DFT results

- In2NSb (space group R3m), (11-20) surface, 7.8 Å film: PET-OMat-S (machine-learned potential) surface energy 0.17 J/m2
- CsTlP<sub>2</sub>S<sub>6</sub> (space group Imm2, orthorhombic), (1 0 0) surface, film thickness 14.2 Å: PET-OMat-S (machine-learned potential) surface energy 0.05 J/m2
- Al2GaNP2 (space group P3m1), (11-20) surface, 7.3 Å film: PBEsol surface energy 0.63 J/m2
- ZrTi<sub>5</sub>N<sub>6</sub> (space group C2/m, monoclinic), (1 0 0) surface, film thickness 19.5 Å: PET-OMat-S (machine-learned potential) surface energy 1.36 J/m2
- BaPbSO<sub>6</sub> (space group F-43m, cubic), (1 1 0) surface, film thickness 5.9 Å: MACE-MPA-0 (machine-learned potential) (remark: doubtful: the cells may differ in a second way, such as a distortion that only some of them made, so their differences needn't come from the stated change) surface energy 0.28 J/m2
- Ni<sub>2</sub>MnFe (space group P4/mmm, tetragonal), (1 1 0) surface, film thickness 7.4 Å: LDA (remark: doubtful: it includes the strain energy of another functional's geometry) surface energy 2.81 J/m2
- CuPt-ordered GaP<sub>0.5</sub>As<sub>0.5</sub>, (11-20) surface, film thickness 3.9 Å: SCAN (remark: doubtful: it includes the strain energy of another functional's geometry) surface energy 0.63 J/m2
- MoFeP (space group Pnma, orthorhombic), (0 1 0) surface, film thickness 7.3 Å: PBE (remark: doubtful: it includes the strain energy of another functional's geometry) surface energy 2.80 J/m2